{"compound": "clean Ru(0001) surface", "system": "reaction Ti(NMe2)4 → Ti(NMe2)3* + NMe2* (Ti(NMe2)4 = tetrakis(dimethylamido)titanium), 1.01 nm² periodic slab model", "method": "optB88-vdW//r²SCAN+rVV10", "remark": "not checked against measurements", "reaction energy from the separated reactants to the adsorbed products [eV]": -2.62}